Computed values

According to LAK on r2SCAN geometries, a Ga atom (neighbours O at 1.92, 1.93 and 2.04 Å; H at 1.54 Å; nearest metal Ga at 3.15 Å; 1.54 Å from the defect) at an O vacancy with one H 2.3 Å away (charge 0; as H on metal; the missing O was bonded to 2 Ga and 1 Zn; the metals nearest to the vacant site are Ga at 1.6 Å, Zn at 2.6 Å, Ga at 2.9 Å, Zn at 3.4 Å and Ga at 3.4 Å) in amorphous In-Ga-Zn oxide (In:Ga:Zn = 2:3:1) (remark: a learned potential made the glass; this form is never the stable one in HSE06) has an atomic s spin population ρs in the PAW sphere of 0.007 electrons, a p contribution to the atom's net spin in its projector augmented-wave (PAW) sphere of 0.007 electrons and an on-site d spin population (PAW sphere) of 0.002 electrons.
According to r2SCAN+rVV10, initially bare α-MoO3(010), after adsorbing 1.5 HBr per nm² (1.29 nm² cell) (remark: from a provisional projection; the slab may be too thin) has a mean ICOHP per Br-H bond, added Br with 1 H neighbors of -6.90 eV and a mean Br-H bond order (ICOBI) for added Br bonded to 1 H of 0.92.
At the non-spin-polarized r2SCAN+rVV10//rev-vdW-DF2 level, the reaction SiCl* → Cl* + Si* on Rh(100) (remark: the same calculation in rev-vdW-DF2 missed its lab check; these minima needn't be the lowest) shows a forward barrier height from the neighboring reactant-side minimum to the saddle point of 0.812 eV and a reverse reaction barrier, Eb,rev, from the minimum reached by downhill relaxation from the TS to the product side of 1.106 eV.
According to r2SCAN molecular dynamics, one impact of a neutral 25 eV Xe atom on clean Si(100)-p(2×2) with buckled dimers (at normal incidence, aiming point 0.1 Å from the highest Si atom, line of incidence 0.10 Å from surface Si and 1.82 Å from Si at a depth of 1.4 Å, substrate at 0 K) (remark: not checked against measurements; the slab is thin for this impact; not converged with the k-mesh; one trajectory, not a mean) has a number of the slab's original bonds that stay broken between surviving atoms after relaxing of 5 and a number of bonds created between the surviving slab atoms after relaxation of 11.
According to HSE06, interstitial O near the interface of Al2O3 on As-terminated In0.5Ga0.5As(001) (0.2 Å into the In0.5Ga0.5As from interface 1, the upper As-terminated (001) face of In0.5Ga0.5As against Al2O3, bonded to 1 Al + 1 As at charge +2, bonded to 1 Al + 1 As at charge 0) (remark: one site in one model; one charge is only metastable; includes a wider rearrangement of the stack; this method missed its lab check) has a (+2/0) charge transition level above the VBM of amorphous Al2O3 of 3.93 eV, a CTL (+2/0) depth below the a-Al2O3 CBM of 1.51 eV, a (+1/0) charge transition level above the VBM of In0.5Ga0.5As of -0.21 eV, a depth of the (+1/0) level below the In0.5Ga0.5As conduction band minimum of 0.73 eV, a (+1/0) charge transition level above the VBM of amorphous Al2O3 of 3.86 eV and a CTL (+1/0) depth below the a-Al2O3 CBM of 1.58 eV.
According to DD-RSH-CAM, carbon in an interstitial position in rhombohedral lanthanum aluminate has a nearest-neighbour C–O distance, charge state +4 of 1.26 Å, a nearest-neighbour C–O distance, charge state +2 of 1.42 Å, a nearest-neighbour C–O distance, charge state 0 of 1.27 Å, a nearest-neighbour C–O distance, charge state -1 of 1.34 Å and a nearest-neighbour C–O distance, charge state -2 of 1.42 Å.
According to r2SCAN, Sc on Hf's site next to Si on Hf's site in monoclinic HfO2 (P21/c) (charge -1) (remark: such values missed their lab check) has an initial-state chemical shift of the oxygen 1s binding energy for one atom 3.0 Å from the centre of the defect, referenced to the perfect lattice of 0.06 eV, an initial-state chemical shift of the oxygen 1s binding energy for one atom 3.1 Å from the centre of the defect, referenced to the perfect lattice of -0.69 eV, an initial-state chemical shift of the oxygen 1s binding energy for one atom 3.3 Å from the centre of the defect, referenced to the perfect lattice of -0.33 eV, an initial-state chemical shift of the oxygen 1s binding energy for one atom 3.6 Å from the centre of the defect, referenced to the perfect lattice of -0.93 eV, an initial-state chemical shift of the oxygen 1s binding energy for one atom 3.7 Å from the centre of the defect, referenced to the perfect lattice of -0.36 eV and an initial-state chemical shift of the oxygen 1s binding energy for one atom 3.9 Å from the centre of the defect, referenced to the perfect lattice of -0.13 eV.
According to HSE06, hafnium-site tungsten complexed with hafnium-site strontium in HZO (#7) (polar orthorhombic phase, Hf and Zr in alternate (001) planes, charge +1, spin 1/2, about C1 symmetry, nucleus: O with 1 O at 2.08 Å, 2 Zr at 2.20 to 2.33 Å and 2 Hf at 2.21 to 2.24 Å, 2.08 Å from the atom with the most spin) (remark: this charge is never the stable one) has a l = 1 component of the spin population in the atom's PAW sphere of 0.306 electrons.